DFT results

According to r²SCAN, Cu7Au3Ga4 (space group C2/m) has a volume of 14 Å³ per atom. According to r2SCAN+U, LiV4OF11 (space group P1) has a Vzz(Li) of 0.063 ×10²¹ V/m², a (Vxx − Vyy)/Vzz at the Li site of 0.83, a magnitude of the Li quadrupole coupling constant of 0.061 MHz, a highest nuclear quadrupole resonance frequency of lithium of 0.034 MHz, a Vzz(O) of 1.44 ×10²¹ V/m² and a (Vxx − Vyy)/Vzz at the O site of 0.57. According to r²SCAN, Sc7Ir2S2 (space group Imm2) has an absorptive part of the interband relative permittivity at 0.5 eV of 52, an absorptive part of the interband relative permittivity at 0.75 eV of 41, an absorptive part of the interband relative permittivity at 1 eV of 35, an absorptive part of the interband relative permittivity at 1.25 eV of 27, an absorptive part of the interband relative permittivity at 1.5 eV of 20 and an absorptive part of the interband relative permittivity at 2 eV of 13. At the r²SCAN level, LiBaBiS3 (space group Pnma) shows a me* (DOS) of 0.90 m_0, a conduction band effective density of states Nc at 300 K of 2.1e+19 per cm³, an energy separation to the next conduction band of 0.00 eV, an effective hole mass of 0.48 m_0, a DOS effective mass m*_DOS (holes) of 0.76 m_0 and a NV (300 K) of 1.7e+19 per cm³.